Simulation summary

formula & symmetry & case & observed & method & calculated band gap [eV] \\
\hline
C26H12Br4GaS14 & P21/m & +0.8% biaxial strain in the (001) plane & - & r²SCAN & 0.00 \\
tetragonal O1 V1 & P4/nmm, no. 129 & - & - & PBEsol+U & 0.00 \\
orthorhombic Ag3 Cd1 La1 Si2 & Amm2, no. 38 & - & - & r²SCAN & 0.00 \\
tetragonal Al1 Mn5 Si2 & I4/mmm, no. 139 & lattice fixed to that of Mn5Ga2Al & - & HISS & 0.00 \\
triclinic Cs2 H2 S1 Se1 & P-1, no. 2 & P-1-ordered, unlike-pair fraction 100% & - & DD-RSH-CAM & 5.44 \\
orthorhombic In2 O3 & Cmcm, no. 63 & - & In2 O3 (cubic, Ia-3): band gap = 2.8 eV (direct) & GW (G0W0 from r2SCAN) & 1.53 \\
orthorhombic Bi1 Cu2 La1 O2 Se2 & Cmm2, no. 35 & lattice fixed to that of LaCu2BiO2Te2 & - & M05 & 2.07 \\
LiY2RuO6 & C2/m & at 5 GPa & - & HSE06 & 2.17 \\